Computed values

compound	case	functional	remark	result
Ge(100)-(2×1) with each dimer capped by two Cl, one per atom, plus 1.6 adsorbed O per nm²	reaction O(g) → O(surface), 1.28 nm² cell	HSE06//r2SCAN+rVV10	r2SCAN+rVV10 missed its lab check on metals; a rebuilt layer, which a real surface needn't reach	mean reaction energy (from zero up to this coverage) -5.03 eV
rearranged form of hydroxylated hexagonal La2O3(0001), with OH, after replacing 10.0 OH per nm² by Br	reaction OH(surface) + HBr(g) → Br(surface) + H2O(g), 1.20 nm² cell	RPBE//r2SCAN+rVV10	not checked against measurements; a rebuilt layer, which a real surface needn't reach	mean reaction energy (from 7.5 per nm² up to this coverage) -0.64 eV